Crystal; Symmetry; Theory; Result
Sn3SbTe2; Immm, no. 71; r2SCAN+rVV10; "unscreened Drude plasma energy 5.15 eV; minimum unscreened ħω_p over polarizations 4.46 eV; lowest bulk plasmon energy 14.92 eV; Q_LSP (−ε′/ε″) at 633 nm 0.65; αs (opaque sample) 28 %; visible transmittance T_vis at a film thickness of 10 nm 11 %"
C6H10CuN2O6S; P-1, no. 2; r2SCAN+rVV10; "mean atoms-in-molecules (AIM) basin volume for N 14.5 Å3; mean atoms-in-molecules (AIM) basin volume for H 5.0 Å3; mean atoms-in-molecules (AIM) basin volume for Cu 9.2 Å3; mean atoms-in-molecules (AIM) basin volume for C 7.0 Å3; mean atoms-in-molecules (AIM) basin volume for O 15.9 Å3; mean atoms-in-molecules (AIM) basin volume for S 26.1 Å3"
SnTa3S6; P63/mcm; r²SCAN; "volume-normalised absorption cross-section of a small spherical particle in water over 400–700 nm 8.0 μm²/μm³; volume-normalised absorption cross-section of a small spherical particle in water over 700–1350 nm 2.0 μm²/μm³"
Sn3(BF4)F5; P21/c; r2SCAN+rVV10; "number of electrons in occupied 5s states per Sn atom 1.8; VBM-referenced center of mass of the occupied Sn 5s partial DOS -2.86 eV; number of electrons in occupied 5p states per Sn atom 0.8; VBM-referenced center of mass of the occupied Sn 5p partial DOS -3.41 eV; number of electrons in occupied 2p states per B atom 0.8; VBM-referenced center of mass of the occupied B 2p partial DOS -6.74 eV"
Sn2Pd9Mn; P4/mmm, no. 123; r²SCAN; magnetic moment on the manganese atom 4.21 μ_B
Ga2InRh5Y2; P4/mbm, no. 127; r²SCAN; "Vzz at the Y nucleus -5.02 ×10²¹ V/m²; (Vxx − Vyy)/Vzz at the Y site 0.50; Vzz at the In nucleus 2.06 ×10²¹ V/m²; (Vxx − Vyy)/Vzz at the In site 0.00; modulus of the indium nuclear quadrupole coupling e²Qq/h 38.5 MHz; position of the highest-frequency peak in the indium NQR spectrum 6.41 MHz"
HgGeSe; P3m1; r2SCAN+rVV10; "⟨q_Bader⟩(Hg) 0.00 e; ⟨q_Bader⟩(Ge) 0.62 e; ⟨q_Bader⟩(Se) -0.62 e"
zinc aluminum telluride; I-4, no. 82; r2SCAN+rVV10; "electron DOS effective mass 0.40 m₀; Nc at 300 K 6.4e+18 cm⁻³; gap to the next-higher conduction band 0.25 eV; mh* 0.65 m₀; DOS effective mass m*_DOS (holes) 2.0 m₀; Nv at 300 K 7.3e+19 cm⁻³"
GaBa4I2Br; P2/m, no. 10; r2SCAN+rVV10; "⟨q_Bader⟩(Ba) 1.20 e; ⟨q_Bader⟩(Ga) -2.01 e; ⟨q_Bader⟩(I) -0.93 e; ⟨q_Bader⟩(Br) -0.95 e"
Hf2Rh5Al; Pbam; r²SCAN; "modulus of the aluminum nuclear quadrupole coupling e²Qq/h 5.11 MHz; position of the highest-frequency peak in the aluminum NQR spectrum 1.42 MHz"
IrCoSe6; P-1, no. 2; r²SCAN; "reflectance (λ = 450 nm) 47 %; reflectance (λ = 550 nm) 47 %; reflectance (λ = 633 nm) 47 %; reflectance (λ = 650 nm) 48 %"
Ag8AuTe6; R-3; r2SCAN+rVV10; "mean atoms-in-molecules (AIM) basin volume for Ag 19.0 Å3; mean atoms-in-molecules (AIM) basin volume for Au 22.3 Å3; mean atoms-in-molecules (AIM) basin volume for Te 31.2 Å3"